{"compound": "In₂Cu₂TeS₃", "space_group": "C2", "method": "r2SCAN with HSE06 band edges", "p-type pinning level above the valence band edge [eV]": -0.10, "depth of the n-type pinning level below EC [eV]": -0.13}
{"compound": "kagome Sn₂Fe₃", "system": "(01-12) surface, top layer Sn, then 2 Fe", "method": "r2SCAN", "out-of-plane displacement of outer tin atoms (positive away from the slab centre) [Å]": 0.00}
{"compound": "double perovskite NbDySr₂O₆", "system": "N-for-O substitution, on the 4e position, fractional coordinates 0.35, 0.23, 0.05", "method": "r2SCAN with HSE06 band edges", "remark": "4f levels left out", "(3+/2+) triple donor level below the conduction band [eV]": 3.60, "(0/−) acceptor level above the valence band [eV]": 2.00, "(0/−) acceptor level below the conduction band [eV]": 2.88}
{"compound": "H-type La2Si2O7", "space_group": "P-1", "system": "N on O's site, site 2i at 0.3 0.9 0.98, in the growth that favours it most", "method": "r2SCAN with HSE06 band edges", "formation energy at the VBM for charge state +3 [eV]": -2.68, "formation energy at the VBM for charge state +2 [eV]": -1.49, "formation energy at the VBM for charge state 0 [eV]": 1.99, "formation energy at the VBM for charge state -1 [eV]": 4.18}
{"compound": "In₂Ag₂Te₃S", "space_group": "C2", "system": "Tb-for-Ag substitution", "method": "HSE06", "remark": "further charges may be stable; 4f levels left out", "(2+/+) double donor level above the valence band [eV]": 1.02, "(2+/+) double donor level below the conduction band [eV]": 0.04, "(+/0) donor level above the valence band [eV]": 1.05, "(+/0) donor level below the conduction band [eV]": 0.01}
{"compound": "Ni5Ga3", "space_group": "Cmmm", "system": "(221) surface, ending in NiGa over Ni3Ga", "method": "r2SCAN", "surface energy per unit area [J m-2]": 1.59}
{"compound": "Bi3In5S12", "space_group": "C2/m", "system": "Bi vacancy, site 4i at 0.45 0 0.29", "method": "r2SCAN with HSE06 band edges", "remark": "further charges may be stable", "(+/3−) transition level above the valence band [eV]": 0.93, "(+/3−) transition level below the conduction band [eV]": 1.16}
{"compound": "RhCr₃N", "space_group": "Pm-3m", "system": "(110) surface, top layer 2 Cr, then CrRhN and, on the other side, top layer CrRhN, then 2 Cr", "method": "r2SCAN", "γ_avg [J m-2]": 2.37, "directionally averaged mean tensile surface stress f [N/m]": 2.1}
{"compound": "ferroelectric TaLiO₃", "system": "W-for-Ta substitution", "method": "HSE06", "spectral width of the emission at T = 300 K (h⁺ capture, initial q = 0) [eV]": 0.76}
{"compound": "Fe5O8", "space_group": "C2/m", "method": "r2SCAN", "formation energy from the elements [eV/atom]": -1.57}
{"compound": "MgSe₁₋ₓSₓ (x = 0.756)", "space_group": "F-43m", "system": "chemically disordered alloy", "method": "r2SCAN+rVV10", "formation energy from the elements [eV/atom]": -1.59}
{"compound": "Ti0.75Lu0.25B2", "space_group": "P6/mmm", "system": "random alloy", "method": "r2SCAN", "E_mix [meV per atom]": 42.2, "mixing enthalpy interaction parameter [eV per shared site]": 0.675, "mass density [g/cc]": 6.14, "volume in excess of the Vegard's law prediction [%]": 0.1}
{"compound": "Ti₃O₃N₂", "space_group": "Cm", "system": "H interstitial", "method": "HSE06", "(+/0) donor level above the valence band [eV]": 2.84, "(+/0) donor level below the conduction band [eV]": 0.13}
{"compound": "CuNiF5", "space_group": "P-1", "system": "(01-1) surface, ending in F over F and CuNiF", "method": "r2SCAN", "sphere-integrated magnetic moment of the topmost nickel atoms [μ_B]": 1.73, "sphere-integrated magnetic moment of the topmost copper atoms [μ_B]": 0.05}
{"compound": "laurionite-type PbOHI", "system": "O vacancy", "method": "r2SCAN with HSE06 band edges", "(2+/0) transition level above the valence band [eV]": 1.27, "(2+/0) transition level below the conduction band [eV]": 2.41, "(0/2−) transition level above the valence band [eV]": 3.36, "(0/2−) transition level below the conduction band [eV]": 0.33}
{"compound": "Sn₂KCl₅", "space_group": "I4/mcm", "system": "(001) surface, top layer a half layer of Sn₂Cl, then 2 Cl, from the bulk band edges", "method": "HSE06", "conduction band minimum below the vacuum level [eV]": 2.76}
{"compound": "alpha-quartz SiO2", "space_group": "P3221", "system": "Al on Si's site next to interstitial F", "method": "r2SCAN", "remark": "Al_Si–F_i can rearrange into a lower defect", "(−/2−) double acceptor level above the valence band [eV]": 2.76}
{"compound": "ZnBa₂As₂", "space_group": "Ibam", "system": "(011) surface, top layer As, then Ba, from the bulk band edges", "method": "HSE06", "conduction band minimum below the vacuum level [eV]": 2.54}
{"compound": "Mo₉Se₁₁", "space_group": "P6₃/m", "system": "single manganese impurity atom", "method": "r2SCAN", "remark": "it replaces Mo", "solution enthalpy at the solid solubility limit [eV]": 0.72, "solute relaxation volume [Å³ per solute atom]": 1.0, "impurity magnetic moment [μ_B]": 3.3}
{"compound": "Li₂Mg₂S₃O₁₂", "space_group": "Pbcn", "system": "Li vacancy, in the growth environment that most promotes this defect", "method": "r2SCAN with HSE06 band edges", "remark": "further charges may be stable", "formation energy at the VBM for charge state 0 [eV]": 0.84, "formation energy at the VBM for charge state -1 [eV]": 2.89}
{"compound": "Ca₂GeSiN₄", "space_group": "I-4", "system": "vanadium-for-Ge substitution, Δμ from equilibrium with the host's decomposition products", "method": "r2SCAN with HSE06 band edges", "formation energy at the VBM for charge state +1 [eV]": -1.04, "formation energy at the VBM for charge state 0 [eV]": 1.80, "formation energy at the VBM for charge state -1 [eV]": 5.20, "formation energy at the VBM for charge state -2 [eV]": 9.72, "formation energy at the VBM for charge state -3 [eV]": 14.70}
{"compound": "CdHg₂", "space_group": "I4/mmm", "system": "(110) surface, top layer CdHg2, then CdHg2", "method": "r2SCAN", "surface energy per unit area [J m-2]": 0.29}
{"compound": "orthorhombic VO₅S", "system": "(101) surface, top layer O, then V", "method": "r2SCAN+U", "energy of filled surface states above the top of the valence band [eV]": 0.57, "average surface stress (fxx + fyy)/2 (positive in tension) [N/m]": 0.3}
{"compound": "NbKF₆", "space_group": "P4₂/mcm", "system": "(001) surface, top layer a half layer of K, then 2 F, from the bulk band edges", "method": "r2SCAN", "conduction band minimum below the vacuum level [eV]": 2.77}
{"compound": "magnesite (MgCO₃)", "system": "Li interstitial, in the growth environment that most promotes this defect", "method": "r2SCAN with HSE06 band edges", "remark": "further charges may be stable", "formation energy at the VBM for charge state +1 [eV]": -1.50, "formation energy at the VBM for charge state 0 [eV]": 3.48}
{"compound": "sapphire (Al₂O₃)", "system": "Ti-for-Al substitution", "method": "HSE06", "(+/0) donor level above the valence band [eV]": 4.07, "(+/0) donor level below the conduction band [eV]": 4.04, "(0/−) acceptor level above the valence band [eV]": 6.25, "(0/−) acceptor level below the conduction band [eV]": 1.86}
{"compound": "ZrHfSeS₅", "space_group": "Pm", "method": "r2SCAN+rVV10", "exfoliation energy (E_exf) [meV Å⁻²]": 19.9, "E_exfoliation [meV per atom]": 46, "exfoliation energy for a more favorable stacking order [meV Å⁻²]": 20.8}
{"compound": "alpha-GeTe", "space_group": "R3m", "system": "C on Te's site", "method": "r2SCAN+rVV10 with HSE06 band edges", "remark": "further charges may be stable", "(0/−) acceptor level above the valence band [eV]": 0.00, "(0/−) acceptor level below the conduction band [eV]": 0.72, "(−/2−) double acceptor level above the valence band [eV]": 0.00, "(−/2−) double acceptor level below the conduction band [eV]": 0.72}
{"compound": "3C-SiC", "space_group": "F-43m", "system": "Ru on C's site", "method": "r2SCAN with HSE06 band edges", "remark": "further charges may be stable", "luminescence band width at 300 K for capture of an electron by the defect with charge +2 [eV]": 0.40}
{"compound": "Ce₂SeCl₂F₂", "space_group": "R-3m", "method": "r2SCAN+rVV10", "cell volume per atom [Å³/atom]": 22.0}
{"compound": "Sn₃Ca₉O₂", "space_group": "P-3m1", "system": "(0001) surface, top layer Ca₃Sn, then O, Ca₃Sn and O, from the bulk band edges", "method": "HSE06", "conduction band minimum below the vacuum level [eV]": 3.30}
{"compound": "SnLiKTe₂", "space_group": "C2/m", "method": "r2SCAN+rVV10", "E_hull [meV per atom]": 42, "E_coh [eV/atom]": 3.03, "mass density [g/cc]": 4.20, "spin-orbit-corrected formation energy per atom [eV/atom]": -0.821}